First-principles data

Compound  Case  Theory  Remark  Result
CH2CH(CH2)O(ads) on Ir(211)  -  rev-vdW-DF2  this method missed its lab check  ΔEf (vs. CH4(g), H2O(g), H2(g)) 2.05 eV
O_i defect in amorphous In-Zn oxide, cation ratio In:Zn = 1:2  at a site where it rests at charge 0 as a peroxide ion, with O bonded to Zn at 2.04 Å, Zn at 2.05 Å, Zn at 2.11 Å, and O bonded to Zn at 2.01 Å, Zn at 2.02 Å, Fermi level at the conduction band minimum, against ½O2  HSE  a learned potential made the glass; not checked against measurements, and a related check on crystals missed; one site in one model  E_f (q = 0) 0.38 eV; E_f (q = -2) -0.07 eV
H_i near the SiO2/Si0.75Ge0.25(001) interface, Si0.75Ge0.25 coherently strained to Si  1.0 Å into the Si0.75Ge0.25 from interface 2, bonded to 1 O at charge +1, bonded to 1 Si at charge -1, Fermi level at the VBM of Si0.75Ge0.25, against H2 molecules  HISS  one site in one model; its depth differs with its charge; not checked against measurements  E_f (q = +1) 0.58 eV; E_f (q = -1) 2.30 eV
CHCHCH2O(ads) on Co(0001)  -  optB88-vdW//rev-vdW-DF2  the same calculation in rev-vdW-DF2 missed its lab check  ΔEf (vs. CH4(g), H2O(g), H2(g)) 2.97 eV
a-HfO2/a-Al2O3 interface with a nearby oxygen vacancy  at a depth of 5.1 Å in amorphous Al2O3 from interface 2, 3-fold coordinated by Al, EF = E_VBM of a-HfO2, relative to molecular O2  HISS  one site in one model; not converged with the cell's size; a lower structure may be missing; not checked against measurements  E_f (q = +2) -1.58 eV
an interstitial N2 molecule in amorphous In-Ga-Zn oxide (In:Ga:Zn = 1:3:2)  at a site beside a void where it rests at charge 0 as an N2 molecule, with N bonded to no metal, and N bonded to no metal, Fermi level at the conduction band minimum, against N2 gas  r²SCAN  a learned potential made the glass; not checked against measurements; without dispersion; one site in one model  E_f (q = 0) 0.54 eV
silicon adatom on the aluminum-terminated Al3Ta(110) surface  -  RPBE//rev-vdW-DF2  the same calculation in rev-vdW-DF2 missed its lab check  formation energy ΔEf with respect to gaseous SiH4 and H2 0.52 eV
CHCCH(ads) on Ru(10-11)  -  optB88-vdW//rev-vdW-DF2  the same calculation in rev-vdW-DF2 missed its lab check  formation energy ΔEf with respect to gaseous CH4 and H2 2.38 eV
an interstitial N2 molecule in amorphous InGaZnO4 (cooled at 270 K/ps)  at a site beside a void where it rests at charge 0 as an N2 molecule, with N bonded to no metal, and N bonded to no metal, Fermi level at the conduction band minimum, against N2 gas  r²SCAN  a learned potential made the glass; not checked against measurements; without dispersion; one site in one model  E_f (q = 0) -0.05 eV
O_i defect in amorphous Ga-Zn oxide, cation ratio Ga:Zn = 5:1  at a site where it rests at charge 0 as a peroxide ion, with O bonded to Ga at 2.00 Å, Zn at 2.32 Å, and O bonded to Ga at 1.89 Å, Ga at 1.93 Å, Fermi level at the conduction band minimum, against ½O2  DD-PBE0  a learned potential made the glass; not checked against measurements, and a related check on crystals missed; one site in one model  E_f (q = 0) 1.11 eV; E_f (q = -2) -3.48 eV
CH2CHC adsorbed on Mo(321)  -  optB88-vdW//rev-vdW-DF2  the same calculation in rev-vdW-DF2 missed its lab check  formation energy ΔEf with respect to gaseous CH4 and H2 1.60 eV
Cp adsorbed on Ni/Si-terminated NiSi(010) (axes b < a < c)  -  r2SCAN+rVV10//rev-vdW-DF2  the same calculation in rev-vdW-DF2 missed its lab check  formation energy ΔEf with respect to gaseous CH4 and H2 4.59 eV